Simulation summary

Calculations on La3Zn2Sn2 intermetallic (Immm) with MS-PBEl yield a density of states within about 0.2 eV of the Fermi level of 0.789 states/eV per atom.

With revTPSS, we obtain for η-AuSn4 (Ccce) a density of states within about 0.2 eV of the Fermi level of 0.447 states/eV per atom.

Calculations on the tungsten molybdenum telluride WMo2Te6 (C2/m) with r2SCAN yield a density of states within about 0.2 eV of the Fermi level of 0.547 states/eV per atom.

Calculations on the ruthenium gallium boride Ru3Ga2B2 (Cmmm) (ε_[001] = +2.4%, uniaxial) with optPBE-vdW yield a density of states within about 0.2 eV of the Fermi level of 0.541 states/eV per atom.

With PBEsol, we obtain for the iron cobalt platinum nitride FeCo2PtN (P4/mmm) a density of states within about 0.2 eV of the Fermi level of 0.851 states/eV per atom, a spin polarisation near the Fermi level of -59.06 %, a shear modulus (Hill average) of 121.0 GPa, a Young's modulus (Hill average) of 314.3 GPa, an elastic constant C11 of 464.0 GPa and an elastic constant C12 of 176.3 GPa.

With r2SCAN, we obtain for VMoNi8 intermetallic (P4/m) (ε_[100] = -1.6%, uniaxial) a density of states within about 0.2 eV of the Fermi level of 1.123 states/eV per atom, an energy relative to the unstrained cell of 1.650 meV/atom and a uniaxial stress, positive in tension of -2.727 GPa.

With r2SCAN, we obtain for the calcium iridium zinc carbide Ca2IrZnC (P4/mmm) (at 15 GPa) a density of states within about 0.2 eV of the Fermi level of 0.423 states/eV per atom.

Calculations on Au3In (I4/mmm) with BLYP yield a density of states within about 0.2 eV of the Fermi level of 0.317 states/eV per atom and a mean Fermi velocity of 11.25 10⁵ m/s.

Calculations on the vanadium molybdenum oxide V2MoO6 (P-31m) with vdW-DF2 yield a density of states within about 0.2 eV of the Fermi level of 0.388 states/eV per atom, a spin polarisation near the Fermi level of 85.16 % and a largest spin moment on one atom of 1.367 μB.

With r²SCAN+rVV10, we obtain for W5TiNi2 (P-4m2) a density of states within about 0.2 eV of the Fermi level of 1.117 states/eV per atom.

With r2SCAN, we obtain for Ti3Ru2Fe (P4/mmm) (at 3 GPa) a density of states within about 0.2 eV of the Fermi level of 0.236 states/eV per atom.

Calculations on Ga3 In1 N3 Sb1 (Cm) with LDA yield a density of states within about 0.2 eV of the Fermi level of 0.486 states/eV per atom.

Calculations on TaMoSSe3 (P3m1) with optB88-vdW yield a density of states within about 0.2 eV of the Fermi level of 0.491 states/eV per atom.

Calculations on WTlCl6 (F-43m) with vdW-DF3-opt1 yield a density of states within about 0.2 eV of the Fermi level of 0.937 states/eV per atom.

With LDA, we obtain for the cesium tantalum chloride Cs2TaCl6 (P-3m1) a density of states within about 0.2 eV of the Fermi level of 0.945 states/eV per atom.

With LDA, we obtain for Ni3CuInBi intermetallic (P3m1) a density of states within about 0.2 eV of the Fermi level of 0.471 states/eV per atom.